Mg6VCrO8 (P4/mmm) by r2SCAN-L => mean density of states in a window of roughly ±0.4 eV centred on EF 0.069 states/eV per atom, spin polarisation near the Fermi level 95.29 %, largest atomic spin magnetic moment 3.659 μ_B
Y2Nb2C3(001) slab (C2/m, #12), 10.9 Å slab by MACE-MPA-0 (machine-learned potential) => γ_surf 1.51 J/m²
D019 WIr3 (P63/mmc), (10-11) surface, 9.7 Å film by r2SCAN => average nearest-neighbor distance 2.631 Å, film thickness measured between the outermost atomic centers 8.875 Å, minimum atomic pair distance r_min 2.588 Å
Ta4RhCo (P4/mcc) by r2SCAN => a-axis length 6.181 Å, lattice parameter c 5.070 Å, volumetric mass density 15.19 g cm⁻³, average nearest-neighbor distance 2.570 Å, minimum atomic pair distance r_min 2.535 Å
Ca3Sc3ZnS8 (R-3m), neutral Zn-on-Sc antisite, 60-atom cell, from the pure elements by PBEsol => E_form 3.36 eV
Pt2GeSn(100) slab (Pmmn, #59), 6.0 Å slab by r2SCAN+SOC => WF 4.71 eV
BaPdSn3 (I4mm) by PBEsol => mean density of states in a window of roughly ±0.4 eV centred on EF 0.348 states/eV per atom
HfZrTi2S4Se4 (C2/m, #12) by vdW-DF-cx (remark: doubtful: it includes the strain energy of another functional's geometry) => ΔE_mix vs. P2/m ZrTiS2Se2 and P2/m HfTiS2Se2 0.182 meV/atom
zinc-blende BAs, platinum substituting for boron, site fraction 1/27 by AM05 (remark: doubtful) => total spin moment per cell 0.070 μ_B, largest atomic spin magnetic moment 0.017 μ_B
MnBiS2Cl (Pnma, #62), neutral bismuth-on-manganese antisite, cell size N_atoms = 40 by PBEsol+DMFT (remark: not the ground state) => highest long-lived on-site d-electron moment in the paramagnetic (PM) phase 4.819 μ_B, highest instantaneous on-site magnetic moment of the d electrons 4.838 μ_B
Ni10Au2InCo3 (Pmmm) by PBEsol => calculated electronic band gap 0.00 eV
Ag2TeI4 (I4/m, #87) by SCAN+rVV10 => conduction-band effective mass 0.65 m₀
PbTe, (11-20) thin film, t ≈ 11 Å, outermost Pb atoms replaced with Hg by HISS => ionization potential 5.28 eV
Ti5V3Al2N6 (P3m1, #156), bismuth substituting for titanium (site 2 of 5), doped with 20% bismuth by r2SCAN => ⟨dNN⟩ (dopant site, 3-fold coordination) 2.937 Å, relative change in mean atomic volume 11.92 %
BaRh2Ge2(101) slab (I4/mmm, #139), 3.9 Å slab by PBEsol => γ_surf 1.32 J/m²
PbSn2Te3(100) slab (Immm, #71), 4.5 Å slab by PBEsol => conduction band minimum below the vacuum level 3.74 eV
beta-cristobalite SiO2 (I-42d, #122) by HSE06@PBE => calculated max. energy gap near EF 7.642 eV, calculated HOMO-LUMO gap 7.642 eV; vs expt.: SiO2 (phase not stated): band gap 9.0 eV (300 K)
NaPdO6I(11-20) slab (P312, #149), 10.3 Å slab by r2SCAN => γ_surf 1.54 J/m²
Pt6Ni5Si(010) slab (Cmmm, #65), 5.8 Å slab by r2SCAN => total magnetic moment per atom 0.50 μB/atom
Hf3TiBi2P2 (P3m1), O substituting for P (next to 3 Hf and 3 Ti), 12.5% O by r2SCAN => mean density of states in a window of roughly ±0.4 eV centred on EF 0.361 states/eV per atom
SrSbAsO6(11-20) slab (P312, #149), 7.7 Å slab by HSEsol => ionization potential 8.30 eV
CuAlSSe (I212121, #24) by r2SCAN => a-axis length 5.435 Å, unit-cell edge length b 5.447 Å, lattice parameter c 10.77 Å
Ta2AuAl, (110) thin film, t ≈ 8 Å, outermost Al atoms replaced with Ga by HSE06 => WF 4.45 eV
Al2Ga3NP4 (C2) by PBE0 => calculated electronic band gap 2.95 eV
K2FeO6I (Fm-3m, #225), neutral vacancy on the iron sublattice, cell size N_atoms = 40 by HSE06 (remark: not the ground state; doubtful) => calculated max. energy gap near EF 1.133 eV
MgZrZnSn (P-1, #2) by r2SCAN => bulk modulus B0 86 GPa
Hf2ZrTiSe8 (C2/m) by rVV10 => volume per atom 25.1 Å3/atom
Hf2Ga2Al (Fdd2), neutral N interstitial, 30-atom cell, from the pure elements by r2SCAN+rVV10 => E_form -0.75 eV
SrNi2Ge2(101) slab (I4/mmm, #139), 11.5 Å slab by PBEsol => γ_surf 1.19 J/m²
Sn2Si5 (C2/m, #12), phosphorus substituting for silicon (site 2 of 5), site fraction 1/30 by SevenNet-0 (machine-learned potential) => ΔE_sub -0.20 eV
LaRuNAs(100) slab (P4/nmm, #129), 8.1 Å slab by HSE06 => calculated electronic band gap 0.00 eV
Zr8CN2(001) slab (C2/m, #12), 14.6 Å slab by vdW-DF2 (remark: doubtful: it includes the strain energy of another functional's geometry) => γ_surf 1.51 J/m²